Computed values

crystal  space group  functional  remark  highest-frequency Γ mode without LO–TO splitting [1/cm]
K2CoO2F  P-3m1  PET-OMat-S (machine-learned potential)  without LO-TO splitting  500
Li3Zn  I4/mmm  HSE06  without LO-TO splitting  385
Al2In3N5  No. 119  PET-OMat-S (machine-learned potential)  without LO-TO splitting  665
ZnPdZr4  No. 123  PBEsol  without LO-TO splitting  216